Computed values

r2SCAN meta-GGA gives Ru on Au's site at the intrinsic stacking fault on (111) in Au [Fm-3m] a local magnetic moment on Ru in the site adjacent to the fault plane of 1.85 μ_B and a local magnetic moment on Ru in the bulk-like region away from the fault of 1.83 μ_B.

r2SCAN meta-GGA predicts that ruthenium hopping between interstitial positions in TaSi2 [P6_222, No. 180] has a transition-state ruthenium magnetic moment of 0.0 μ_B, a V_rel (saddle point) of 19.8 Å³, a nearest ruthenium-silicon distance at the transition state of 2.19 Å and a nearest ruthenium-tantalum distance at the transition state of 2.55 Å.